DFT results

At the transition-state theory on rev-vdW-DF2//r²SCAN+rVV10 level, bis(cyclopentadienyl)ruthenium adsorbed on a full inhibitor layer of acetylacetone (enol) (bound by Hacac → C5H7O2* + ½ H2; 2.5 per nm²) on bare Ru(0001) surface (1.57 nm² cell, gas at 10 Pa) (remark: not checked against measurements; with estimated vibrations) shows a base-10 logarithm of the equilibrium fractional coverage of the intact adsorbate at 250 °C, without reactions of -6.4.
According to transition-state theory on rev-vdW-DF2//r²SCAN+rVV10, HfCl4 adsorbed on a full inhibitor layer of 1,2,4-triazole (bound by triazole + OH* → C2H2N3* + H2O; 3.4 per nm²), less one molecule per cell, on amorphous SiO₂ with 4.1 OH per 100 Å² of surface (1.45 nm² cell, gas at 10 Pa) (remark: not checked against measurements; one patch of a glass that a learned potential made; the slab has a lower form; with estimated vibrations) has a base-10 logarithm of the equilibrium fractional coverage of the intact adsorbate at 250 °C, without reactions of -0.7.
At the transition-state theory on optB88-vdW//r²SCAN+rVV10 level, (cyclopentadienyl)tris(dimethylamido)hafnium adsorbed on a full inhibitor layer of trimethoxy(propyl)silane (bound by Si(nPr)(OMe)3 + H* → SiC5H13O2* + CH4O; 2.5 per nm²), less one molecule per cell, on amorphous HfO₂ with 6.7 OH per 100 Å² of surface (1.19 nm² cell, gas at 10 Pa) (remark: not checked against measurements; one patch of a glass that a learned potential made; with estimated vibrations) shows a base-10 logarithm of the equilibrium fractional coverage of the intact adsorbate at 250 °C, without reactions of -3.3.
According to transition-state theory on optB88-vdW//r²SCAN+rVV10, tetrakis(dimethylamido)hafnium adsorbed on a full inhibitor layer of 3-hexyne (bound by hexyne → C6H9* + ½ H2; 3.4 per nm²) on bare W(110) surface (1.48 nm² cell, gas at 10 Pa) (remark: not checked against measurements; with estimated vibrations) has a base-10 logarithm of the equilibrium fractional coverage of the intact adsorbate at 250 °C, without reactions of -7.3.
At the transition-state theory on r²SCAN+rVV10 level, bis(cyclopentadienyl)dihydridomolybdenum adsorbed on a full inhibitor layer of butanethiol (bound by BuSH → C4H9S* + ½ H2; 5.6 per nm²) on clean TiN(100) (1.78 nm² cell, gas at 10 Pa) (remark: not checked against measurements; the reference layer relaxed to a lower form; with estimated vibrations) shows a base-10 logarithm of the equilibrium fractional coverage of the intact adsorbate at 250 °C, without reactions of -10.2.
According to transition-state theory on r²SCAN+rVV10, H2O adsorbed on a full inhibitor layer of acetylacetone (enol) (bound by Hacac + NH2* → C5H7O2* + NH3; 3.4 per nm²) on amorphous Si3N4 with 4.3 NH2 and 4.3 NH per nm² (1.16 nm² cell, gas at 10 Pa) (remark: this method missed its lab check on layers' densities and losses; one patch of a glass that a learned potential made; the slab has a lower form) has a base-10 logarithm of the equilibrium fractional coverage of the intact adsorbate at 250 °C, without reactions of -7.7.
At the transition-state theory on rev-vdW-DF2//r²SCAN+rVV10 level, (diisopropylamino)silane adsorbed on a full inhibitor layer of butanethiol (bound by BuSH → C4H9S* + ½ H2; 6.1 per nm²), less one molecule per cell, on bare Cu(111) surface (1.48 nm² cell, gas at 10 Pa) (remark: not checked against measurements; with estimated vibrations) shows a base-10 logarithm of the equilibrium fractional coverage of the intact adsorbate at 250 °C, without reactions of -9.9.
According to transition-state theory on r²SCAN+rVV10, tricarbonyl(cycloheptatriene)molybdenum adsorbed on a full inhibitor layer of aniline (bound by aniline + OH* → C6H6N* + H2O; 4.5 per nm²), less one molecule per cell, on amorphous Al₂O₃ with 7.2 OH per 100 Å² of surface (1.11 nm² cell, gas at 10 Pa) (remark: not checked against measurements; one patch of a glass that a learned potential made; the slab has a lower form; with estimated vibrations) has a base-10 logarithm of the equilibrium fractional coverage of the intact adsorbate at 250 °C, without reactions of -8.0.
At the transition-state theory on rev-vdW-DF2//r²SCAN+rVV10 level, tetrakis(dimethylamido)hafnium adsorbed on a full inhibitor layer of (dimethylamino)trimethylsilane (bound by SiMe3(NMe2) + H* → SiC3H9* + C2H7N; 2.5 per nm²), less one molecule per cell, on disordered RuO2 layer on Ru(0001), with 3.8 OH per nm² (a model of ruthenium's native oxide) (1.57 nm² cell, gas at 10 Pa) (remark: not checked against measurements; its electronic state is in doubt; one patch of a glass that a learned potential made; with estimated vibrations) shows a base-10 logarithm of the equilibrium fractional coverage of the intact adsorbate at 250 °C, without reactions of -8.0.
At the transition-state theory on HSE06-D3(BJ)//r²SCAN+rVV10 level, H2O adsorbed on a full inhibitor layer of acetylacetone (enol) (bound by Hacac + OH* → C5H7O2* + H2O; 3.0 per nm²) on hydroxylated (1̄11) surface of monoclinic ZrO₂, with 4.5 bridging OH groups per nm² (1.33 nm² cell, gas at 10 Pa) (remark: r2SCAN+rVV10 missed its lab check on layers' densities and losses) shows a base-10 logarithm of the equilibrium fractional coverage of the intact adsorbate at 250 °C, without reactions of -5.8.
According to transition-state theory on r²SCAN+rVV10, bis(ethylcyclopentadienyl)ruthenium adsorbed on a full inhibitor layer of butanal (bound by butanal → C4H7O* + ½ H2; 5.9 per nm²) on bare Mo(110) (1.54 nm² cell, gas at 10 Pa) (remark: not checked against measurements; with estimated vibrations) has a base-10 logarithm of the equilibrium fractional coverage of the intact adsorbate at 250 °C, without reactions of -9.3.